We ran r2SCAN+rVV10 on Ga3InS5 [#5] and found that its energy of formation is -0.7 eV/atom.